First-principles data

r²SCAN gives Pd4ScY3 in Pmmm, #47 a resistivity–mean free path product along the worst axis of 12.3 ×10⁻¹⁶ Ω m².

r²SCAN predicts that Co3Zr2Y in P4/mmm, #123 has a resistivity–mean free path product along the worst axis of 29.2 ×10⁻¹⁶ Ω m² and a charge-current spin polarization P_j of 36 %.